First-principles data

Nb(110) on ZrO2(−111) (baddeleyite structure) was studied in r²SCAN+rVV10 (remark: this method failed a lab check: a work of adhesion's change between two substrates), where its work of separation equals 2.00 J/m^2, its W_adh (upper limit 2 × metal surface energy) equals 2.00 J/m^2 and its wetting angle θ equals 101 degrees.